Computed values

gas-phase protolysis Ir(C2H4)2Cp + HI → Ir(C2H4)2I + CpH / ωB97X-D3(BJ) / 298 K reaction entropy at 1 bar: 40.2 J/(mol K) / ΔZPVE from reactants to products: 7.8 kJ/mol
α-germanium monotelluride, magnesium in an interstitial position (Mgᵢ) / HSE (remark: a further charge may be stable; a lower state may be missing; this method missed its lab check) / highest thermodynamically stable charge state: 2 e / lowest stable charge state: 0.00 e
monoclinic IGZO in P2/m, indium monovacancy neighboring hafnium replacing indium (VIn–HfIn), Ga and Zn ordered in rows, charge -1, spin 1/2, on the In site with 6 O at a mean 2.19 Å and the In site with 6 O at a mean 2.19 Å, about C1 symmetry, nucleus: In with 6 O at 2.09 to 2.27 Å, 2.23 Å from the atom with the most spin / PBEsol on HSE06 geometries / C_Q(¹¹⁵In): 136 MHz / net spin within the atom's Voronoi cell: -0.004 electrons
bare W(110), reaction Hf(NMe2)4 → C8H23HfN4* + H* (by C-H scission; Hf(NMe2)4 = tetrakis(dimethylamido)hafnium) at a full inhibitor layer of butanoic acid (bound by nPrCOOH → C4H7O* + O* + ½ H2; 4.0 per nm²), 1.48 nm² cell / optB88-vdW//r²SCAN+rVV10 (remark: not checked against measurements; an unconfirmed saddle) / ΔE‡ relative to the separated reactants: -0.33 eV / surface reaction barrier starting from the adsorbed state: 0.87 eV / transition-state destabilization by the inhibitor (positive if raised), inhibited minus uninhibited surface at their respective best sites: 2.60 eV
Cs2Cu5Se4 in Cmcm, r2SCAN structure, axes a < c < b / GGA-PBEsol / ρλ along the a axis at constant λ: 19.3 ×10⁻¹⁶ Ω m² / ρλ along the b axis at constant λ: 478 ×10⁻¹⁶ Ω m² / ρ₀λ product along c (constant mean free path approximation): 146 ×10⁻¹⁶ Ω m² / ρλ product (constant mean free path, from the direction-averaged conductivity): 49.4 ×10⁻¹⁶ Ω m²
fluorinated monoclinic HfO2(-111), with 18.3 F per nm², N atom (bonded to 2 C and Si, and to Hf of the surface) of intact adsorbed SiMe3(NMe2), coverage 0.76 per nm² / r²SCAN on r²SCAN+rVV10 geometries (remark: the surface is metastable, as it has a lower form; a bond of the surface opens) / Q_Bader of N (ground state): -1.49 e / N Bader charge (core-hole state, incl. hole charge): -1.31 e / increase in the adsorbate's Bader electron population with the core hole (an overestimate of the charge transfer): 0.16
amorphous SiO₂ with 4.1 OH/nm², band of the symmetric C-H stretch of CH3 bonded to N (3 modes per cell) at the reacting site after the step O-H* + Hf(NEtMe)4 → O-Hf(NEtMe)3* + HNEtMe, slab model with a cell area of 1.5 nm² / rev-vdW-DF2 (remark: such values missed their lab check in r2SCAN+rVV10; one small patch, and a learned potential made the glass; the product may have lower forms) / intensity-weighted ⟨ν̃_harm⟩: 2871 1/cm
Mg at the Σ = 5 (210)[001] symmetric tilt grain boundary in bcc Mo, solute concentration per unit boundary area: 1.13 nm⁻² / r²SCAN (remark: this method missed its lab check) / solute segregation energy from its most stable site in bulk Mo to the most favourable segregation site (negative for exothermic segregation): -0.64 eV